| Crystal | Space group | System | Method | Result |
|---|---|---|---|---|
| C₁₄H₁₄Cl₂N₂OZn | P1̄ | at 2 GPa | r2SCAN+D3(BJ) | first-shell O bond distance (max.) 1.435 Å; ΔV/V0 -11.21 % |
| C11H17NO3 | P1 | at 4 GPa | rVV10 | first-shell O bond distance (max.) 1.449 Å; ΔV/V0 -16.18 % |
| TiSi2O6 | C2 | +2.4% uniaxial strain along [010] | r²SCAN | first-shell O bond distance (max.) 1.809 Å |
| ZnWO4 | P2/c | +2% uniaxial strain along [001] | HSE | first-shell O bond distance (max.) 2.127 Å; average lateral strain -0.694 % |
| La₄CuO₇ | C2/m | +1.6% [100] uniaxial strain | r²SCAN | first-shell O bond distance (max.) 2.547 Å; average lateral strain -0.608 % |
| nickel tungstate (NiWO₄) | P2/c | +1.5% [010] uniaxial strain | HSE | first-shell O bond distance (max.) 2.122 Å; average lateral strain -0.460 % |
| Sb₇O₅F₁₁ | C2 | at 5 GPa | GGA-PBEsol | first-shell O bond distance (max.) 2.228 Å; ΔV/V0 -10.08 % |
| MoO3 | Cmcm | +0.8% biaxial strain in the (100) plane | r2SCAN+rVV10 | first-shell O bond distance (max.) 1.946 Å; strain perpendicular to the (100) plane -0.123 % |
| SiO2 | Ama2 | at 16 GPa | HSE | first-shell O bond distance (max.) 1.604 Å; ΔV/V0 -28.55 % |
| Al₂NbVO₈ | Pmma | +2.4% equibiaxial strain in (001) | HSE | first-shell O bond distance (max.) 1.840 Å; strain perpendicular to the (001) plane -4.063 % |
| La2CuO4 | Cmce | -1% biaxial strain in the (001) plane | r²SCAN | first-shell O bond distance (max.) 2.710 Å; strain perpendicular to the (001) plane 1.238 % |
| La₄IrO₇ | C2/m | -3% [010] uniaxial strain | r²SCAN | first-shell O bond distance (max.) 2.542 Å; average lateral strain 1.026 % |
| KNaTa₂O₆ | Amm2 | at 2.5 GPa | GGA-PBEsol | first-shell O bond distance (max.) 1.993 Å; ΔV/V0 -1.178 % |
| PbTi3O7 | P21/m | -2% uniaxial strain along [100] | r²SCAN | first-shell O bond distance (max.) 2.242 Å; average lateral strain 0.516 % |
| lithium chromium oxide (LiCrO₂) | C2/m | -0.75% equibiaxial strain in (001) | GGA-PBEsol | first-shell O bond distance (max.) 2.108 Å; strain perpendicular to the (001) plane 0.430 % |
| MgSiO3 post-perovskite | Cmcm | - | HSE | first-shell O bond distance (max.) 1.800 Å |
| zirconia (ZrO₂) | Pca2₁ | +3% equibiaxial strain in (010) | HSE | first-shell O bond distance (max.) 2.460 Å; strain perpendicular to the (010) plane -1.716 % |
| Pb₄Cd₂O₄BrCl₃ | P1 | -1.5% equibiaxial strain in (010) | r2SCAN+rVV10 | first-shell O bond distance (max.) 2.332 Å; strain perpendicular to the (010) plane 1.411 % |
| C₅H₁₆N₂O₁₀P₂ | P1̄ | at 1 GPa | rVV10 | first-shell O bond distance (max.) 1.693 Å; ΔV/V0 -3.206 % |
| Ba2In2O5 | Ima2 | +1% biaxial strain in the (001) plane | r²SCAN | first-shell O bond distance (max.) 2.348 Å; strain perpendicular to the (001) plane -0.824 % |
| IrMoO5 | Amm2 | at 8 GPa | r²SCAN | first-shell O bond distance (max.) 2.050 Å; ΔV/V0 -3.416 % |
| SnSi₂O₆ | C222 | +1.2% equibiaxial strain in (001) | r²SCAN | first-shell O bond distance (max.) 1.616 Å; strain perpendicular to the (001) plane -1.615 % |
| M-type lutetium tantalate | - | +0.5% equibiaxial strain in (001) | HSE | first-shell O bond distance (max.) 1.940 Å; strain perpendicular to the (001) plane -0.414 % |
| potassium peroxide (KO) | Cmce | -0.75% [100] uniaxial strain | HSE | first-shell O bond distance (max.) 1.492 Å; average lateral strain 0.207 % |